[RPBE ΔSCF on r²SCAN+rVV10 geometries] clean W(110) surface, surface W atom (bonded to 10 W, and to Cl and P of the adsorbate; 0.1 Å above the adsorbate-free surface's top heavy atom) beside reacted PCl3 (split into P (on W) and 3 × Cl (on W)), coverage 0.88 per nm² (remark: its lab check passed, but had no case like this; other products may be lower): EB(W 4f7/2) (EF = 0, calibrated to one experimental line) = 31.44 eV, tungsten 4f7/2 core-electron binding energy shift (ΔCEBE) from the same level in the substrate = 0.05 eV